Calculated properties

Q: What does r2SCAN give for vacancy-mediated Os diffusion in PtAl2 (Fm-3m) (on Al's site, paired with a vacancy of Al) (remark: not checked against measurements; activation energies built on it missed their lab check)?
A: The migration barrier (in all three dimensions) is 2.71 eV and the top of the highest hop in which the guest moves (above the lowest guest-vacancy pair) is 2.71 eV.

Q: What does r²SCAN+rVV10//rev-vdW-DF2 give for Al(N(CH3)2)3 adsorbed on Al/Ni-terminated NiAl(110) precovered with 1.2 iPr-dad per nm² (1.64 nm² cell, iPr-dad: 1,4-diisopropyl-1,4-diazabutadiene) (remark: the same calculation in rev-vdW-DF2 missed its lab check on clean surfaces)?
A: The adsorption energy (negative if bound) is -2.41 eV and the change in adsorption energy from the clean surface (positive if weaker) is 0.35 eV.